First-principles data

crystal, space group, case, method, energy of disordered spins above the order [meV per spin], share of their size that disordered spins keep [%], change of pressure as the spins disorder [GPa]
Co₂RhCl₆, Pnnm, transition: Néel, DFT (r2SCAN), 21, 101, 0.1